r²SCAN+rVV10 gives Cs₂AgCl₃ [Pnma, no. 62] an elastic stiffness C44 of 8.4 GPa, an elastic stiffness C55 of 9.7 GPa and an elastic stiffness C66 of 7.0 GPa.

r²SCAN+rVV10 gives NaTbSe₂ [R-3m, no. 166] an elastic stiffness C11 of 100 GPa, an elastic stiffness C12 of 25.4 GPa, an elastic stiffness C13 of 23.8 GPa, an elastic stiffness C33 of 63.0 GPa, an elastic stiffness C44 of 26.9 GPa and an elastic stiffness C14 of 6.6 GPa.

r2SCAN meta-GGA predicts that Sc₃Mg₁₃ [Amm2, no. 38] has an elastic stiffness C44 of 39.6 GPa, an elastic stiffness C55 of 15.0 GPa and an elastic stiffness C66 of 42.5 GPa.

r2SCAN meta-GGA predicts that MnNiIrAl [F-43m, no. 216] has an elastic stiffness C11 of 270 GPa, an elastic stiffness C12 of 165 GPa and an elastic stiffness C44 of 134 GPa.

r2SCAN meta-GGA predicts that Sc6UO12 [R-3] has an elastic stiffness C15 of 6.6 GPa.

r2SCAN meta-GGA gives Fe₂Pd₄Au₃ [C2/m, no. 12] an elastic stiffness C46 of 16.6 GPa.

r2SCAN meta-GGA predicts that MgZn6Ga [Pmm2] (remark: elastically unstable) has an elastic stiffness C44 of -2.5 GPa, an elastic stiffness C55 of 14.2 GPa and an elastic stiffness C66 of 47.3 GPa.

r²SCAN+rVV10 predicts that Sb₂Se₃ [P2₁/c, no. 14] has an elastic stiffness C11 of 25.1 GPa, an elastic stiffness C12 of 5.2 GPa, an elastic stiffness C13 of 16.1 GPa, an elastic stiffness C22 of 33.3 GPa, an elastic stiffness C23 of 11.9 GPa and an elastic stiffness C33 of 79.1 GPa.

r2SCAN meta-GGA predicts that Sc₈Ge₃BiTe₄ [R-3m, no. 166] has an elastic stiffness C11 of 129 GPa, an elastic stiffness C12 of 38.1 GPa, an elastic stiffness C13 of 45.2 GPa, an elastic stiffness C33 of 118 GPa, an elastic stiffness C44 of 52.5 GPa and an elastic stiffness C14 of -13.3 GPa.

r2SCAN meta-GGA gives Hf₃Ti₃CoTe₂ [P-62m, no. 189] an elastic stiffness C11 of 215 GPa, an elastic stiffness C12 of 94.2 GPa, an elastic stiffness C13 of 90.3 GPa, an elastic stiffness C33 of 197 GPa and an elastic stiffness C44 of 90.7 GPa.

r2SCAN meta-GGA gives Au₂Zn₂Sb [I4/mmm, no. 139] an elastic stiffness C11 of 103 GPa, an elastic stiffness C12 of 101 GPa, an elastic stiffness C13 of 81.3 GPa, an elastic stiffness C33 of 170 GPa, an elastic stiffness C44 of 35.7 GPa and an elastic stiffness C66 of 26.9 GPa.

r2SCAN meta-GGA predicts that C15 PrMg₂ has an elastic stiffness C11 of 58.9 GPa, an elastic stiffness C12 of 29.9 GPa and an elastic stiffness C44 of 26.4 GPa.

r²SCAN+rVV10 predicts that Cu(NO3)2 [P-1] has an elastic stiffness C11 of 148 GPa, an elastic stiffness C12 of 22.2 GPa, an elastic stiffness C13 of 20.8 GPa, an elastic stiffness C22 of 71.0 GPa, an elastic stiffness C23 of 14.6 GPa and an elastic stiffness C33 of 46.4 GPa.

r2SCAN meta-GGA predicts that SrFeCoSi₂ [I-4m2, no. 119] has an elastic stiffness C11 of 189 GPa, an elastic stiffness C12 of 18.6 GPa, an elastic stiffness C13 of 36.4 GPa, an elastic stiffness C33 of 74.9 GPa, an elastic stiffness C44 of 71.5 GPa and an elastic stiffness C66 of 66.4 GPa.

r2SCAN meta-GGA gives BaCa₂LaAu₄ [R-3m, no. 166] an elastic stiffness C11 of 79.8 GPa, an elastic stiffness C12 of 35.8 GPa, an elastic stiffness C13 of 36.8 GPa, an elastic stiffness C33 of 36.6 GPa, an elastic stiffness C44 of 23.8 GPa and an elastic stiffness C14 of -2.7 GPa.

r2SCAN meta-GGA gives CaLaN₄ [C2, no. 5] an elastic stiffness C46 of 6.4 GPa.